Computed values

compound	case	functional	remark	result
an O vacancy near the interface of amorphous SiO2 on amorphous InGaZnO4	0.3 Å into the amorphous SiO2 from interface 1, at a site bonded to 1 In + 1 Si + 1 Zn	HSE	one site in one model; one charge is only metastable; a nearby site is lower; a lower state of another sort isn't counted; not converged with the cell's size; this method missed its lab check	Fermi level above the amorphous InGaZnO4 VBM at which charge states +2 and +1 have equal formation energy 2.99 eV; conduction band minimum of amorphous InGaZnO4 minus the (+2/+1) charge transition level -0.37 eV; Fermi level above the amorphous SiO2 VBM at which charge states +2 and +1 have equal formation energy 3.39 eV; conduction band minimum of amorphous SiO2 minus the (+2/+1) charge transition level 4.08 eV; Fermi level above the amorphous InGaZnO4 VBM at which charge states +2 and 0 have equal formation energy 2.69 eV; conduction band minimum of amorphous InGaZnO4 minus the (+2/0) charge transition level -0.07 eV
near-interface oxygen vacancy in a-Al2O3/a-InGaZnO4	1.5 Å into the amorphous InGaZnO4 from interface 1, at a site bonded to 1 Ga + 2 In	HSE	one site in one model; one charge is only metastable; the glass itself may hold the carrier; a nearby site is lower; a lower state of another sort isn't counted; the carrier is trapped on other atoms nearby; a lower structure may be missing; this method missed its lab check	Fermi level above the amorphous InGaZnO4 VBM at which charge states +2 and +1 have equal formation energy 2.78 eV; conduction band minimum of amorphous InGaZnO4 minus the (+2/+1) charge transition level -0.16 eV; Fermi level above the amorphous Al2O3 VBM at which charge states +2 and +1 have equal formation energy 2.38 eV; conduction band minimum of amorphous Al2O3 minus the (+2/+1) charge transition level 3.06 eV; Fermi level above the amorphous InGaZnO4 VBM at which charge states +2 and 0 have equal formation energy 2.66 eV; conduction band minimum of amorphous InGaZnO4 minus the (+2/0) charge transition level -0.04 eV